Simulation summary

Compound; Symmetry; System; Theory; Remark; Result
ordered Al₀.₂₅Ga₀.₇₅P; P-43m, #215; -; LDA (VWN); -; hole mass (harmonic mean over directions) 0.243 m_e
InGa3As2Sb2; Amm2; +1.5% biaxial strain in the (010) plane; PET-OMat-S (machine-learned potential); -; "energy relative to the unstrained cell 3.999 meV/atom; mean in-plane stress, positive in tension 1.457 GPa"
InAuO; Cmme, #67; under biaxial strain of -3% in the (100) plane; DFT (PBEsol); -; "density of states within about 0.2 eV of the Fermi level 0.090 states/eV per atom; energy relative to the unstrained cell 8.351 meV/atom; mean in-plane stress, positive in tension -2.041 GPa"
MgGd; Pm-3m, #221; lattice parameters set to MgSc values; DFT (PBEsol); -; bulk modulus 71 GPa
LiPd₂Sn₂; P4/nmm, #129; -; r2SCAN meta-GGA; doubtful; density of states within about 0.2 eV of the Fermi level 0.368 states/eV per atom
ZrSiC₂; P6₃mc, #186; -; DFT (PBE); -; volume 13.5 Å³/atom
MoSTe; -; sheet, +3% biaxial strain in its plane; DFT-LDA; -; "energy relative to the unstrained cell 24.54 meV/atom; mean in-plane stress, positive in tension 3.897 N/m"
HgCd₂O₃; Cm, #8; -; DFT (PBE); -; "density 7.444 g/cm³; mean distance to the nearest neighbour 2.234 Å; lattice constant a 13.38 Å; lattice constant b 3.716 Å; lattice constant c 8.738 Å; β of the conventional cell 103.5 °"
Pd3Pt3Si2; Pmmm; -; DFT (PBEsol); -; density of states within about 0.2 eV of the Fermi level 0.316 states/eV per atom
ZrVN₂; P-3m1, #164; -; r2SCAN meta-GGA; doubtful; formation energy -1.28 eV/atom
Sr₂AlTaO₆; P4/mmm, #123; at p = 2 GPa; DFT (PBEsol); -; volume 11.9 Å³/atom
Ta8C3N5; Pmm2; Pmm2 order with 46% unlike pairs; MACE-MPA-0 (machine-learned potential); -; formation energy -0.86 eV/atom